DFT results

When the (111) facet of Si$_{2}$B$_{11}$P in No. 8 is calculated with DFT-r2SCAN (remark: may be polar), the surface energy σ is 2.67 J/m2.

When Ba$_{2}$MnF$_{7}$ in No. 4 is calculated with r²SCAN+U, the V/N is 16.0 Å3/atom.

We ran HSE06+D3 on RuO$_{3}$ in No. 4 and found that its calculated bandgap energy is 1.69 eV.

We ran DFT-r2SCAN on Ga2IrO6 in P21212 and found that its compression modulus is 200 GPa.

We ran DFT-r2SCAN on Ca$_{3}$YAlSb$_{4}$ in No. 1 (without spin polarization) and found that its V/N is 30.4 Å3/atom.

When MnSiN2 in Pna21 is calculated with DFT-r2SCAN, the maximum on-site magnetic moment is 3.87 Bohr magnetons, the μ_0M_s is 0.00 T and the lowest energy among non-FM spin configurations, referenced to FM is -264 meV per magnetic atom.

When Cu2TaO3 in P-31m is calculated with DFT-r2SCAN, the V/N is 13.4 Å3/atom.

We ran DFT-HSE06 on Lu$_{2}$Sc$_{6}$CrN$_{9}$ in No. 148 and found that its V/N is 11.5 Å3/atom.